DFT results

AgIr2CuAl4 (P4mm)
functional: PBEsol+SOC
density of states within about 0.2 eV of the Fermi level: 0.271 states/eV per atom

Be1 Cs1 P1 (P-6m2)
functional: LDA
volume: 22.6 Å³/atom

BiSbOS2 (P4/nmm), -3% biaxial strain in the (001) plane
functional: rVV10
lowest optical phonon at the zone centre (negative if imaginary): -102.1 cm⁻¹

rock-salt MgO, +1.5% shear strain between [001] and [110]
functional: r2SCAN
energy relative to the unstrained cell: 1.019 meV/atom
shear stress: 2.350 GPa

C1 Ta2 Te2 (R-3m), on the lattice of Ta2CSe2
functional: vdW-DF3-opt2
density of states within about 0.2 eV of the Fermi level: 0.229 states/eV per atom

Cs1 I3 K2 (P-3m1)
functional: r2SCAN+D3(BJ)
calculated band gap: 4.43 eV

Br6 Ni1 Pt1 (R-3)
functional: PBEsol
remark: not the ground state
shear modulus (Hill average): 20.67 GPa
Young's modulus (Hill average): 52.39 GPa
elastic constant C11: 55.87 GPa
elastic constant C12: 15.38 GPa
elastic constant C13: 33.89 GPa
elastic constant C33: 78.44 GPa

Al2 Au1 Cu1 Se4 (I-4)
functional: PBEsol+D3(BJ)
formation energy: -0.44 eV/atom

Cl1 La1 (C2/m)
functional: r2SCAN+D3(BJ)
volume: 32.1 Å³/atom

In1 Pd3 (Pm-3m)
functional: PET-OMAD-S (machine-learned potential)
volume: 15.6 Å³/atom

Au1 Ba1 Ge1 Si2 (I4mm)
functional: PBEsol
bulk modulus: 79 GPa

Mn3 Si1 (P6$_3$/mmc), on the lattice of Mn3Ge
functional: r2SCAN
density of states within about 0.2 eV of the Fermi level: 0.689 states/eV per atom
spin polarisation near the Fermi level: -27.45 %
largest spin moment on one atom: 3.563 μB
experiment: unstrained Mn3 Si1 (D0_3, Fm-3m): ordered moment = 0.19 μB (for Mn, 4.2 K, B/D sites)

Cu3 Hf1 S4 (P-43m)
functional: HSE12s+SOC
calculated band gap: 0.00 eV

Ga2 In2 P3 Sb1 (Cmm2)
functional: r2SCAN+rVV10
volume: 24.7 Å³/atom

As3 In6 P1 Sb2 (C2)
functional: PET-MAD-S 1.6 (machine-learned potential)
longitudinal speed of sound in a polycrystal: 3.908 km/s
transverse speed of sound in a polycrystal: 2.074 km/s
elastic Debye temperature: 222.2 K

Ge3 Pb3 Sn4 (R3m)
functional: rev-vdW-DF2
density of states within about 0.4 eV of the Fermi level: 0.191 states/eV per atom

In1 Ti8 (I4/mmm)
functional: PET-OMat-S (machine-learned potential)
elastic constant C44: 66.16 GPa
Poisson's ratio (Hill average): 0.329
longitudinal speed of sound in a polycrystal: 5.402 km/s
transverse speed of sound in a polycrystal: 2.729 km/s
elastic Debye temperature: 349.0 K

Ga2 Mg1 Sr1 Zn1 (I-4m2), at 1 GPa
functional: vdW-DF3-opt1
volume: 20.9 Å³/atom

Ge4 P4 Ru1 (P1)
functional: LDA
hole mass (harmonic mean over directions): 1.104 m_e

Br2 Cl1 I1 Li4 (I-4)
functional: PBEsol
remark: without LO-TO splitting
highest zone-center phonon frequency: 369 cm-1

ZrMoSi (P-62m)
functional: r2SCAN+D3(BJ)-ATM+SOC
formation energy: -0.69 eV/atom

Ag1 Cu2 P1 S4 (I-42m)
functional: HISS
calculated band gap: 3.14 eV

Cu1 O3 Ru1 (Pmmm)
functional: r2SCAN
formation energy: -0.78 eV/atom

Ga1 Li2 O4 Rh1 (P2/m), on the lattice of Li2InRhO4
functional: PBEsol
calculated band gap: 1.30 eV